First-principles data

PbZnTe2 in P-4m2, no. 115 by MACE-MPA-0 (machine-learned potential) (remark: doubtful: the cell is unstable against strain in DFT) => elastic constant C11 36.40 GPa, elastic constant C12 17.53 GPa, elastic constant C13 29.64 GPa, elastic constant C33 54.18 GPa, elastic constant C44 -9.12 GPa
GaSn2 in Fm-3m, no. 225 by PBE => elastic constant C11 48.61 GPa, elastic constant C12 37.49 GPa, elastic constant C44 -4.00 GPa
nickel (Ni) in Fm-3m, no. 225 by PBEsol (remark: doubtful) => elastic constant C11 320.8 GPa [experimental value: C11 246.5 GPa (single crystal, 293 K, adiabatic)]
PtNi4Cu5 in P4/mmm by EAM (force field) (remark: doubtful: it relaxed to a cell whose proportions differ from the given one's by over 8%) => elastic constant C11 94.71 GPa, elastic constant C12 146.8 GPa, elastic constant C13 103.6 GPa, elastic constant C33 176.3 GPa, elastic constant C44 72.25 GPa
Ta in Fm-3m by vdW-DF-cx (remark: doubtful: the cell is unstable against strain in DFT) => elastic constant C11 119.5 GPa, elastic constant C12 261.4 GPa, elastic constant C44 52.23 GPa
zinc orthostannate (Zn2SnO4) in Fd-3m, no. 227, on the lattice of Cd2SnO4 by MACE-MPA-0 (machine-learned potential) => elastic constant C11 35.43 GPa, elastic constant C12 64.89 GPa, elastic constant C44 58.83 GPa
ZrSi7C8 in P3m1 by SevenNet-l3i5 (machine-learned potential) => elastic constant C11 351.6 GPa, elastic constant C12 125.1 GPa, elastic constant C13 88.65 GPa, elastic constant C33 391.6 GPa, elastic constant C44 -1.32 GPa
TaNiAl2 in I-4m2, no. 119 by EAM (force field) (remark: doubtful: it relaxed to a cell whose proportions differ from the given one's by over 8%) => elastic constant C11 112.3 GPa, elastic constant C12 144.8 GPa, elastic constant C13 128.5 GPa, elastic constant C33 157.6 GPa, elastic constant C44 64.25 GPa
Mn4N in P-43m by MACE-MPA-0 (machine-learned potential) => elastic constant C11 98.18 GPa, elastic constant C12 84.33 GPa, elastic constant C44 -9.39 GPa
Na6GeS in P-6m2, no. 187 by PET-OMat-S (machine-learned potential) => elastic constant C11 24.44 GPa, elastic constant C12 26.36 GPa, elastic constant C13 7.15 GPa, elastic constant C33 40.52 GPa, elastic constant C44 6.80 GPa
Pd2CuSb in P-6m2, no. 187 by PET-MAD-S 1.6 (machine-learned potential) => elastic constant C11 123.1 GPa, elastic constant C12 126.0 GPa, elastic constant C13 91.00 GPa, elastic constant C33 202.1 GPa, elastic constant C44 43.83 GPa
Fe4CoPt2Ni in R3m, no. 160 by MACE-MPA-0 (machine-learned potential) => elastic constant C11 289.3 GPa, elastic constant C12 182.5 GPa, elastic constant C13 127.3 GPa, elastic constant C33 347.4 GPa, elastic constant C44 -3.74 GPa